Simulation summary

crystal & symmetry & system & measured & theory & remark & surface energy per unit area [J/m2] \\
\hline
B2NP & R3m & (11-20) surface, 8.7 Å film & - & PW91 & doubtful: it includes the strain energy of another functional's geometry & 0.42 \\
(010)-oriented orthorhombic Au1 La2 Pt1 surface & Amm2 & 5.9 Å film & - & PBEsol & - & 1.09 \\
YSc2InN4 & I-4m2 & (100) surface, 11.7 Å film & - & PET-OMAD-S (machine-learned potential) & - & 1.04 \\
(010)-oriented monoclinic Ag2 Al5 Cu2 Ni1 surface & Cm & 8.2 Å film & - & PBEsol & - & 1.43 \\
(001)-oriented gamma-TiCu surface & P4/nmm & 17.8 Å film & - & EAM (force field) & - & 1.81 \\
(11-20)-oriented hexagonal Co1 Fe1 surface & P-6m2 & 5.0 Å film & - & MACE-MPA-0 (machine-learned potential) & - & 2.27 \\
Pd & Fm-3m & (111) surface, 8.9 Å film & Pd (fcc, Fm-3m): mean surface energy 2.1 J/m² & LDA (VWN) & doubtful: it includes the strain energy of another functional's geometry & 1.95 \\
(100)-oriented β-Sn surface & I41/amd & 11.6 Å film & Sn (I41/amd): mean surface energy 0.68 J/m² (solid at melting point) & LDA & - & 0.58 \\
(010)-oriented monoclinic Ga1 In2 N4 Y1 surface & Cm & 8.9 Å film & - & SevenNet-l3i5 (machine-learned potential) & - & 0.99 \\
wurtzite AlN & P63mc & (11-20) surface, 6.3 Å film & - & vdW-DF-C09 & - & 2.79 \\
(11-20)-oriented hexagonal Hf1 Zr1 surface & P-6m2 & 9.5 Å film & - & PBE & doubtful: it includes the strain energy of another functional's geometry & 1.88 \\
(100)-oriented tetragonal Co1 Ni1 Pt1 surface & P4/nmm & 5.3 Å film & - & EAM (force field) & - & 2.59 \\